Calculated properties

1. ZnMo2O7 in P21, No. 4, W replacing Mo (site 1 of 2), W doping level: 25%: GGA-PBEsol unit-cell edge length a 5.927 angstrom, length of lattice vector c 8.005 angstrom, mean dopant-site bond length (CN = 4) 1.780 angstrom, relative change in mean atomic volume 0.248 %
2. Sr2Ir2GaGe in P4mm, No. 99: r²SCAN unit-cell edge length a 4.304 angstrom, length of lattice vector c 7.571 angstrom, D_calc 8.312 g/cc, average nearest-neighbor distance ⟨dNN⟩ 2.738 angstrom, average distance between Ge and its 4 nearest neighbours 2.494 angstrom
3. Ag2ZnGeTe4 in I-4, No. 82: r²SCAN unit-cell edge length a 6.360 angstrom, length of lattice vector c 12.08 angstrom
4. VCo2Ga in Fm-3m, No. 225, Zn replacing Co, substituted fraction x = 1/16: GGA-PBEsol unit-cell edge length a 5.703 angstrom, mean dopant-site bond length (CN = 8) 2.519 angstrom, relative change in mean atomic volume 1.025 %
5. chromyl fluoride (CrO2F2) in P21/c, No. 14, S replacing O (site 1 of 2), substituted fraction x = 1/16: r2SCAN+rVV10 (remark: doubtful: a label or description may not fit the structure that was computed) unit-cell edge length a 7.982 angstrom, b-axis lattice constant 4.280 angstrom, length of lattice vector c 8.344 angstrom, avg. dopant–NN distance 1.976 angstrom, relative change in mean atomic volume 3.788 %
6. BaZn3P3 in Pm-3n, No. 223, Cd replacing Zn, substituted fraction x = 1/12: r²SCAN unit-cell edge length a 6.736 angstrom, mean dopant-site bond length (CN = 4) 2.540 angstrom, relative change in mean atomic volume 2.024 %
7. In4Al3P2As5 in Cm, No. 8, Si replacing As (site 1 of 5), substituted fraction x = 1/15: r²SCAN unit-cell edge length a 7.161 angstrom, b-axis lattice constant 4.135 angstrom, length of lattice vector c 23.95 angstrom, mean dopant-site bond length (CN = 4) 2.483 angstrom, relative change in mean atomic volume -0.092 %
8. LaNi2Ga in R-3m, No. 166, Co replacing Ni, substituted fraction x = 1/16: r²SCAN unit-cell edge length a 4.171 angstrom, length of lattice vector c 14.49 angstrom, mean dopant-site bond length (CN = 10) 2.704 angstrom, relative change in mean atomic volume -0.103 %